formula & space group & theory & mean atomic volume [Å³/atom] \\
\hline
SbSe & P-3m1 & r2SCAN+rVV10 & 28.1 \\
VCl2 & Pmmn & r2SCAN+rVV10 & 21.0 \\
K2Cu2ThS4 & C2/m & r2SCAN+rVV10 & 22.7 \\
TiMnCoSi & P42/mmc & r²SCAN & 11.5 \\